First-principles data

At the vdW-DF-cx level, tetragonal CuPt2Pd in P4/mmm (remark: doubtful: it includes the strain energy of another functional's geometry) shows an energy of mixing from Pd3Cu and Pt3Cu in the Pm-3m structure of -1.752 meV/atom.